crystal & symmetry & theory & principal component of the electric field gradient at the manganese site [×10²¹ V/m²] & manganese electric field gradient (EFG) asymmetry parameter & abs(C$_{Q}$) for Mn [MHz] & max. NQR freq. (Mn) [MHz] & principal component of the electric field gradient at the cobalt site [×10²¹ V/m²] & cobalt electric field gradient (EFG) asymmetry parameter \\
\hline
Co$_{8}$Mn$_{3}$Si$_{5}$ & Pm$\bar{3}$m & r²SCAN & 0.63 & 0.00 & 4.99 & 1.50 & 1.64 & 0.00 \\